Simulation summary

Q: What does DFT (r2SCAN) give for the 193Ir Mössbauer effect in Ga4IrRh2 [Cmmm]?
A: The Ir Mössbauer shift δ (w.r.t. Ir metal) is -0.60 mm/s.

Task: estimate the r²SCAN+rVV10 result for PuAgTe2 [P-421m].
Answer: net magnetic moment μ 1.25 μ_B/atom

Task: estimate the r²SCAN+rVV10 shifted to the HSE06 gap result for C3H7O5P [P21/c].
Answer: index of refraction at 589 nm for light polarized 10° from the c-axis 1.55, n (E ∥ b, λ = 589 nm) 1.56 and refractive index at 589 nm in a direction 24° from the a axis 1.62

Task: estimate the DFT (r2SCAN) result for Sn2In2CaBa [P-3m1].
Answer: average QTAIM atomic volume of Ba 30.8 Å³, average QTAIM atomic volume of Ca 16.3 Å³, average QTAIM atomic volume of In 33.4 Å³ and average QTAIM atomic volume of Sn 40.3 Å³

Q: What does r²SCAN+rVV10 shifted to the HSE06 gap give for C17H19NO3 [P21]?
A: The direct-transition absorption onset at α = 1 × 10⁴ cm⁻¹ is 3.13 eV, the calculated blueshift of the absorption onset from the bandgap is 0.02 eV, the direct-transition absorption onset at α = 10 × 10⁴ cm⁻¹ is 3.13 eV, the coefficient of direct absorption for 589 nm light is 0.00 per μm and the η_max of an ideal 0.5 μm thick solar cell (direct transitions only) is 1.6 %.

Task: estimate the r²SCAN+rVV10 result for SnBaCl6 [Cc].
Answer: closest Sn–Cl contact distance 2.41 Å and closest Ba–Cl contact distance 3.10 Å

Task: estimate the DFT (r2SCAN) result for SnAu4CuMg2 [R-3m].
Answer: σ_abs/V for a small spherical nanoparticle in water at λ = 400–700 nm 12 μm²/μm³ and σ_abs/V for a small spherical nanoparticle in water at λ = 700–1350 nm 3.0 μm²/μm³

Task: estimate the r²SCAN shifted to the HSE06 gap result for WNa3KO5 [C2/m].
Answer: long-wavelength index of refraction 1.75, optical dielectric constant 3.05, n(589 nm) 1.78, Δn (long-wavelength limit) 0.113, birefringence at 589 nm 0.132 and Vd 31

Task: estimate the hybrid DFT (HSE06) result for VBeF5 [C2/c].
Answer: calculated Eg 3.52 eV

Task: estimate the GW (G₀W₀@HSE06) result for ZrCu2Na2S4 [C2/m].
Answer: QP weight at the VBM 0.75 and quasiparticle renormalization factor Z at the CBM 0.78

Task: estimate the DFT (r2SCAN) result for GaAgMg6 [I4/mmm].
Answer: real part of the dielectric function at 633 nm -33 and imaginary part of the dielectric constant at a wavelength of 633 nm 16

Task: estimate the DFT (r2SCAN) result for CoCuSn6 [R-3].
Answer: E_form 0.20 eV/atom

Task: estimate the DFT (r2SCAN) result for IrMn3 [P63/mmc].
Answer: Drude plasma energy ħΩ_p 3.69 eV, vF,rms 3.81 ×10⁵ m/s, electrical resistivity times electron MFP 15.0 ×10⁻¹⁶ Ω m², minimum plasma energy ħω_p 3.07 eV, maximum Drude plasma frequency 4.70 eV and resistivity–mean free path product along the best axis 9.54 ×10⁻¹⁶ Ω m²

Q: What does DFT (r2SCAN) give for In3Pd2RhMg3 [P-62m]?
A: The ε2^inter(0.5 eV) is 76, the ε2^inter(0.75 eV) is 47, the ε2^inter(1 eV) is 33, the ε2^inter(1.25 eV) is 22, the ε2^inter(1.5 eV) is 22 and the ε2^inter(2 eV) is 12.

Q: What does r²SCAN+rVV10 give for ScBi2Rb3S6 [C2/m]?
A: The average QTAIM atomic volume of Rb is 27.1 Å³, the average QTAIM atomic volume of Bi is 22.1 Å³, the average QTAIM atomic volume of Sc is 10.6 Å³ and the average QTAIM atomic volume of S is 31.1 Å³.

Q: What does r²SCAN+rVV10 give for C18H8BrClF2O3 [P-1]?
A: The E_form is -0.24 eV/atom.